Computed values

corundum (Al2O3), (Zr(Al) + H(i)) complex, charge +1, spin 1/2, about C1 symmetry, nucleus: Al with 6 O at 1.88 to 1.94 Å and 1 H at 1.95 Å, 1.95 Å from the atom with the most spin | r²SCAN on HSE06 geometries (remark: this charge is never the stable one) | quadrupole coupling eQVzz/h of ²⁷Al 1.15 MHz | net spin on the atom (in its Voronoi cell) -0.004 electrons
orthorhombic (Pca2_1) Hf0.5Zr0.5O2(001) ferroelectric capacitor with Ti-terminated TiN(111) electrodes at zero bias, 8 cation planes thick, ordered alloy, rock-salt TiN strained to fit the film, abrupt single-domain model, polarization counted from cubic fluorite, with Ti in place of all the outermost cations at its top interface, at the bottom electrode | RPBE on r²SCAN+rVV10 geometries (remark: the same calculation in r2SCAN+rVV10 missed its lab check; sensitive to spin; electrons in the film probably pin an interface's barrier; includes any change in the interface's bonding) | change in the electron barrier on polarization switching (pointing away from the electrode minus toward it) 0.43 eV
W (space group Pm-3n), vacancy-mediated Ir diffusion, on W's site, paired with a vacancy of W | PBEsol on r²SCAN geometries (remark: the same calculation in r2SCAN missed its lab check on differences between solutes) | activation energy of diffusion with equilibrium vacancies 6.85 eV | activation energy of diffusion at a fixed vacancy concentration 3.10 eV
α-cristobalite SiO2(101) with 4.9 single silanols per nm², band of the C-H stretch of CH2 bonded to two C (the higher in wavenumber of 2 such; one mode per cell) at the reacting site after the step Ru(chd)(CO)3 → Ru(chd)(CO)2* + CO (chd = 1,3-cyclohexadiene), 1.6 nm² cell | r²SCAN+rVV10 (remark: not checked against measurements; the product may have lower forms) | infrared intensity (per cell, field normal to the surface) 0.9 km/mol
amorphous GaZnO_x (Ga/Zn = 1/5), Zn atom (bonded to 3 O and 1 H; to 4 O without the defect; 1.74 Å from the defect) at an O vacancy holding one H (charge -1; as H on metal; the missing O was bonded to 1 Ga and 3 Zn; nearest metals Ga at 1.6 Å, Zn at 1.7 Å, Zn at 2.1 Å, Zn at 2.2 Å and Zn at 3.0 Å) | r2SCAN (remark: such values missed their lab check; a learned potential made the glass; it may ionize in a larger cell; metals trap two of the electrons, and in HSE06 such forms are almost never as stable as charge +1) | quadrupole coupling C_Q of ⁶⁷Zn 32.1 MHz | field-gradient asymmetry η 0.57
initially bare rutile TiO2(110), after replacing 1.7 O per nm² by S, 1.15 nm² cell | r²SCAN+rVV10 (remark: sensitive to the slab's thickness) | highest occupied level of the slab's upper half (relative to vacuum) -7.47 eV | lowest unoccupied level of the slab's upper half (relative to vacuum) -5.42 eV
Co at the Σ9 (114)[1-10] symmetric tilt grain boundary in fcc Ir, substituting for Ir, 0.8 solute atoms per nm² | PBEsol (remark: a lower structure may exist; the functionals differ on the solute's moment) | magnetic moment of the Co solute 0.95 μB
P penetration into stepped Ru(10-15), 1.0 P atoms/nm², from its most stable site on the surface to that 2.15 to 4.3 Å deep | RPBE + harmonic transition-state theory on rescaled rev-vdW-DF2 geometries and vibrations (remark: not checked against measurements; a lower route may have been missed) | log10 of the rate constant in s⁻¹ (200 °C) -50.6 | log10 of the rate constant in s⁻¹ (300 °C) -39.7 | log10 of the rate constant in s⁻¹ (400 °C) -32.0
hexagonal La2O3 (space group P-3m1), (Ge(La) + O(i)) complex, charge -1, on the O site with 4 La at 2.37 to 2.45 Å, atom: Ge with 4 O at 1.74 to 1.80 Å, part of the defect | r²SCAN ΔSCF (remark: such values missed their lab check) | core-level Ge 2p binding-energy shift (relative to Ge on La's site at charge +1) -0.69 eV | initial-state part of the Ge 2p shift (relative to Ge on La's site at charge +1) -0.67 eV | final-state (screening) part of the Ge 2p shift (relative to Ge on La's site at charge +1) -0.02 eV
Be-doped rock-salt MgO (8 Be replacing Mg in 16 formula units), lowest arrangement found, stress-free, space group I41/a, pseudocubic axes a ≤ b ≤ c, single domain at 0 K and fixed strain | LDA (remark: the same calculation in r2SCAN+rVV10 missed its lab check; the rock-salt cell is probably only metastable; the rock-salt cell is far from its ideal form; r2SCAN+rVV10 misses the rise in permittivity seen in real (Be,Mg)O films) | mean static permittivity 8.27 | static permittivity along a 8.01 | static permittivity along b 8.41 | static permittivity along c 8.41
B2H6/h-BN (freestanding monolayer), coverage 0.74 per nm², intact | r²SCAN+rVV10 | net Bader charge on the adsorbate -0.01 e | vacuum level shift on adsorption 0.03 eV
amorphous InGaZnO_x (In/Ga/Zn molar ratio 2/1/3), O atom (bonded to 1 In and 3 Zn; 3.38 Å from the defect) at an O vacancy holding one H (charge +1; as H on metal; the missing O was bonded to 1 In, 1 Ga and 2 Zn; nearest metals Zn at 1.8 Å, Zn at 1.9 Å, In at 2.2 Å, Ga at 2.3 Å and Zn at 3.4 Å) | LAK on r²SCAN geometries (remark: such values missed their lab check; a learned potential made the glass) | quadrupole coupling C_Q of ¹⁷O 2.43 MHz
aqueous-phase scission of the yttrium–oxygen bond in YF2(H2O)-OY(OH)2(H2O) (a molecular model for Y2O3) by the HF2⁻ ion, 3 further explicit waters, etchant at 1 mol/L, a path on which the metal first binds the new group | ωB97M-V/C-PCM//B3LYP-D4 (remark: this method missed its lab check; includes the metal's uptake of water; the metal may hold too few waters; forms with a further bridge, which can be much lower, were left out) | Gibbs energy of the second transition state relative to the separated reactants (Y-F forms, 25 °C) -178.0 kJ/mol | Gibbs energy of the third transition state relative to the separated reactants (Y-O breaks, 25 °C) -189.0 kJ/mol
bare monoclinic HfO2(001), surface Hf atom (bonded to 4 O, and to N of the adsorbate; 0.8 Å below the adsorbate-free surface's top heavy atom) beside intact adsorbed HfCp(NMe2)3, coverage 0.95 per nm² | HSE06 ΔSCF on r²SCAN+rVV10 geometries (remark: its lab check passed, but had no case like this; the surface is metastable, as it has a lower form; partly dissociated, with a bond stretched by over 18%; a bond of the surface opens; less sure, as electrons probably drifted into a level that the hole pulls down; less sure for a transition metal in a compound) | core-level Hf 4f7/2 binding-energy shift (relative to the substrate's own line) -0.07 eV
gallium arsenide GaAs (space group F-43m), silicon on the arsenic sublattice at the As-core Lomer dislocation, Burgers vector 1/2⟨110⟩, line along ⟨110⟩, glide plane (001), core structure: 5/7 ring, one defect per 16.0 Å of line | r2SCAN (remark: this method missed its lab check in Si; includes the potential of a charged line, which depends on the cell; the crystal between the cell's cores is strongly sheared) | binding energy to the dislocation (positive if they attract, Fermi level 0.24 eV above the valence band) 0.79 eV | binding energy to the dislocation (positive if they attract, Fermi level 0.37 eV above the valence band) 0.79 eV
isolated Ti adatom at the B-type step (triangular microfacet) on Pd(111) | transition-state theory on RPBE with PBEsol's prefactor (remark: the same calculation in r2SCAN+rVV10 missed its lab check on barriers; the adatom is metastable, as it's lower once it enters or rearranges the surface; the slab's magnetism may be an artefact) | rate per path of hopping along the step's foot (25 °C) 6.1e+08 s⁻¹ | rate per path of hopping along the step's foot (100 °C) 3.2e+09 s⁻¹ | rate per path of hopping along the step's foot (250 °C) 2.1e+10 s⁻¹ | rate per path of hopping along the step's foot (400 °C) 5.8e+10 s⁻¹
zinc blende GaN with Cr on 4.17% of the cation sites, stress-free, one quasi-random Ga46Cr2N48 cell | LDA (remark: not checked against measurements) | energy relative to the wurtzite phase 7.6 meV per formula unit
gas-phase reaction CH2CCHNCH2 → CH2CCH + CH2N | RPBE//PBE0-D3(BJ) (remark: not checked against measurements) | reaction enthalpy at 298 K 244.2 kJ/mol
gas-phase dissociative electron attachment e⁻ + Mg(OH)(OtBu) → Mg(OtBu) + OH⁻ | CCSD(T)//ωB97X-D3(BJ) (remark: not checked against measurements) | thermochemical threshold energy at 0 K 2.92 eV
amorphous InGaZnO_x (In/Ga/Zn molar ratio 1/2/1), O atom (bonded to 1 In, 1 Ga and 2 Zn; 3.23 Å from the defect) at an O vacancy holding one H (charge -1; as H on metal; the missing O was bonded to 1 In and 2 Zn; nearest metals Zn at 1.7 Å, Zn at 1.9 Å, In at 2.3 Å, Ga at 3.3 Å and Ga at 3.7 Å) | r2SCAN (remark: such values missed their lab check; a learned potential made the glass; metals trap two of the electrons, and in HSE06 such forms are almost never as stable as charge +1) | quadrupole coupling C_Q of ¹⁷O -0.85 MHz | field-gradient asymmetry η 0.55
ordered In0.25Al0.75P (space group P-43m), point defect Sc(In), an ordered alloy, with the pure elements as reservoirs | r²SCAN with HSE06 band edges (remark: not checked against measurements) | formation energy with Fermi level in mid gap -1.12 eV | most stable charge with Fermi level in mid gap 0.00 e
decomposition of chemisorbed or physisorbed CH3N to surface-bound CH2N and H on Co/Si-terminated CoSi2(110) | optB88-vdW//rev-vdW-DF2 (remark: the same calculation in rev-vdW-DF2 missed its lab check) | activation barrier from the adsorbed reactant 1.26 eV
nitrogen atom adsorbed on Al/Co-terminated CoAl (110) at an Al(CH3) precoverage of 5.5 per nm², 0.91 nm² cell | optB88-vdW//rev-vdW-DF2 (remark: the same calculation in rev-vdW-DF2 missed its lab check on clean surfaces) | formation energy (against NH3(g) and H2(g)) 0.33 eV | change in adsorption energy from the clean surface (positive if weaker) 0.31 eV
ordered Hf0.5Zr0.5O2 (space group Pc), (Al(Hf) + Ga(Hf)) complex, polar orthorhombic phase, Hf and Zr in alternate (001) planes, charge -2, atom: Ga with 6 O at 1.94 to 2.28 Å, part of the defect | HSE06 ΔSCF on r²SCAN geometries (remark: such values missed their lab check, which had only other elements) | core-level Ga 2p binding-energy shift (relative to Ga on Hf's site at charge -1) -0.19 eV
a single P adatom on monolayer MoTe2 | r²SCAN+rVV10 (remark: this method missed its lab check on barriers) | hopping diffusion barrier in the easiest direction 0.295 eV
gaseous Hf(iPr)(NMe2)3, name: tris(dimethylamido)(isopropyl)hafnium | ωB97M-V//ωB97X-D3(BJ) (remark: the ion is at best metastable) | Hf 5d share of the extra electron's orbital in the relaxed anion 66 % | Hf 6s share of the extra electron's orbital in the relaxed anion 16 % | C 2p share of the extra electron's orbital in the relaxed anion 5 % | share of the extra electron's orbital in the relaxed anion that lies outside the free atoms' occupied shells 7 % | root-mean-square radius of the extra electron's orbital in the relaxed anion 2.1 Å
amorphous InGaZnO_x (In/Ga/Zn molar ratio 1/4/1), O atom (bonded to 3 Ga; 3.95 Å from the defect) at an O vacancy (charge +2; the missing O was bonded to 1 Ga and 2 Zn; nearest metals Ga at 2.2 Å, Zn at 2.4 Å, Zn at 2.6 Å, Ga at 3.2 Å and Ga at 3.5 Å) | HSE06 on r²SCAN geometries (remark: such values missed their lab check; a learned potential made the glass; includes a lasting rearrangement of the glass) | quadrupole coupling C_Q of ¹⁷O 5.97 MHz
the reaction AlI3* → AlI2* + I* on Al/Rh-terminated RhAl(110) precovered with 3.0 CH2CHCH2 per nm², 1.01 nm² cell | r²SCAN+rVV10//rev-vdW-DF2 (remark: the same calculation in rev-vdW-DF2 missed its lab check on clean surfaces' barriers; no saddle, and the path may rise further) | energy of the proposed path's top above the adsorbed reactant 0.86 eV | energy of the proposed path's top relative to the gas-phase reactant -1.79 eV
amorphous InGaO_x (In/Ga = 3/1), O atom (bonded to 4 In; 3.71 Å from the defect) at an O vacancy (charge 0; the missing O was bonded to 3 In and 1 Ga; nearest metals In at 1.5 Å, In at 2.4 Å, Ga at 2.5 Å, In at 2.6 Å and In at 2.8 Å) | HSE06 on r²SCAN geometries (remark: such values missed their lab check; a learned potential made the glass; it may ionize in a larger cell; includes a lasting rearrangement of the glass; the sign means little, as η is near 1) | quadrupole coupling C_Q of ¹⁷O 2.13 MHz
V_O near the a-Al2O3/bixbyite-In2O3(001) interface, 7.2 Å into the bixbyite In2O3 from interface 2, at a site bonded to 4 In | HSE06 (remark: one site in one model; this method missed its lab check) | effective correlation energy U (charge +1) 0.03 eV
cubic diamond (C), (N(C) + Si(C)) complex, charge 0, spin 1/2, about Cs symmetry, nucleus: N with 2 C at 1.44 Å and 1 Si at 1.65 Å, part of the defect, 2.04 Å from the atom with the most spin | r²SCAN on HSE06 geometries (remark: in a test radical the isotropic part was over 25% off the all-electron value) | isotropic ¹⁴N hyperfine coupling a 91.5 MHz | axial ¹⁴N hyperfine coupling b (A∥ = a + 2b) 9.87 MHz
adsorbate-free Pt(111) surface, ordered monolayer of the phosphonic acid C7H9O3P (R-PO(OH)2 → RPO3H* + ½ H2, R = benzyl), 4.28 molecules per nm², 2 per cell | BEEF-vdW on rev-vdW-DF2 geometries (remark: not checked against measurements) | reaction energy per molecule (from the uncoated surface and the gas, negative if favourable) -0.33 eV | work function of the uncoated surface 5.92 eV